Computed values

Within rev-vdW-DF2, AlBr$_3$ on aluminum-terminated D0₂₃-structured ZrAl$_3$(110) is found to have a ΔZPVE on adsorption of 0 eV, an adsorbate net charge from Bader charge analysis of -1.28 e, an adsorption-induced work function change at a coverage of one adsorbate per 1.47 nm² of 0.31 eV and a top harmonic vibrational frequency of the adsorbed species of 331 cm-1.